Calculated properties

Q: What does rev-vdW-DF2 + harmonic transition-state theory give for near-surface O out-diffusion in Ru(101̄1) (O coverage 4.5 atoms/nm² (3 per cell), most weakly bound atom moving from its most stable subsurface site (depth ≤ 2.15 Å) to its most stable surface site, the rest staying adsorbed) (remark: not checked against measurements)?
A: The log10 of the rate constant in s⁻¹ (200 °C) is 9.4, the log10 of the rate constant in s⁻¹ (300 °C) is 10.1 and the log10 of the rate constant in s⁻¹ (400 °C) is 10.5.

Q: What does rev-vdW-DF2 + harmonic transition-state theory give for outward migration of atomic sulfur at the silicon-terminated (021) surface of ZrSi₂ (axes c < a < b, 1.6 S atoms/nm², from the most stable site within 2.58 Å below the surface to the most stable surface site) (remark: not checked against measurements; metastable, as a structure with a displaced host atom lies over 1 eV lower)?
A: The log10 of the rate constant in s⁻¹ (200 °C) is 10.3, the log10 of the rate constant in s⁻¹ (300 °C) is 10.7 and the log10 of the rate constant in s⁻¹ (400 °C) is 11.1.

Task: estimate the r²SCAN+rVV10 + harmonic transition-state theory on rescaled rev-vdW-DF2 geometries and vibrations result for H diffusion into the Si-terminated C49-TiSi₂(021) surface (axes a < c < b, the most weakly bound atom of an adsorbed layer of 9.8 H atoms/nm² (8 per cell), with the others left on the surface, from its most stable site on the surface to that up to 2.37 Å deep, no tunneling) (remark: not checked against measurements; the real surface would probably be partly covered by its own adatoms).
Answer: log10 of the rate constant in s⁻¹ (200 °C) 0.9, log10 of the rate constant in s⁻¹ (300 °C) 3.0 and log10 of the rate constant in s⁻¹ (400 °C) 4.5